DFT results

Within r2SCAN+D3(BJ)-ATM+SOC, the neutral yttrium vacancy (V_{Y}) (site 2 of 2) in Y₃Cu₄Si₂ [C2/m] (27 atoms per supercell) is found to have a DOS within ~0.4 eV of EF of 0.464 states/eV per atom.